First-principles data

- amorphous SiO2 with 4.1 OH per nm², reaction O-H* + HfCpCl3 → O-Hf(C5H5)Cl2* + HCl (HfCpCl3 = trichloro(cyclopentadienyl)hafnium) at a full inhibitor layer of (dimethylamino)trimethylsilane (bound by SiMe3(NMe2) + H* → SiC3H9* + C2H7N; 2.8 per nm²), less one molecule per cell,, 1.45 nm² cell, gas at 10 Pa: transition-state theory on r2SCAN+rVV10 (remark: not checked against measurements; one patch of a glass that a learned potential made; the slab has a lower form; with estimated vibrations) Arrhenius activation energy Ea with the adsorbed state as initial state, T = 250 °C 0.66 eV, log10 of the pre-exponential factor for the reaction from the adsorbed state in s⁻¹ at 250 °C 12.0, log10 of the forward rate constant from the adsorbed state (s⁻¹) at 250 °C 5.6, log10 of the reverse rate constant in s⁻¹ at 250 °C 9.7, Arrhenius-form activation energy for release of the gaseous product from the surface at 250 °C 0.21 eV, log10 of the pre-exponential factor for product desorption in s⁻¹ at 250 °C 14.5